Computed values

Ta4Au [Fmmm, no. 69] by DFT-r2SCAN → NN Ta–Ta separation 2.83 Å, minimum Ta–Au interatomic distance 2.85 Å
SrAgBiS3 [P2_1/m, no. 11] by r2SCAN+rVV10 → minimum Ag–S interatomic distance 2.59 Å, minimum Bi–S interatomic distance 2.77 Å, minimum Sr–S interatomic distance 3.05 Å
SrAg2AlSi [Imm2, no. 44] by DFT-r2SCAN → minimum Ag–Si interatomic distance 2.56 Å, minimum Al–Si interatomic distance 2.58 Å, minimum Sr–Ag interatomic distance 3.30 Å
Ti3Fe5 [P4/mmm, no. 123] by DFT-r2SCAN → (ρλ)_max (worst transport axis) 11.6 ×10⁻¹⁶ Ω m², spin polarization of the current 3 %